Calculated properties

Within PBEsol on HSE06 geometries, a Ge substitutional on N (Ge_N) in β-Si3N4 (space group P6_3/m) (charge 0, spin 1/2, on the N site with 3 Si at a mean 1.73 Å, about C3h symmetry, nucleus: N with 3 Si at 1.73 Å, 5.77 Å from the atom with the most spin, mean of 2 alike) (remark: this charge is never the stable one) is found to have a ¹⁴N isotropic hyperfine coupling constant of 0.56 MHz, a ¹⁴N anisotropic hyperfine constant b (A∥ = a + 2b) of 0.28 MHz, a ¹⁴N nuclear quadrupole coupling constant of -2.14 MHz and a N↑ − N↓ in the atom's Voronoi cell of 0.005 electrons.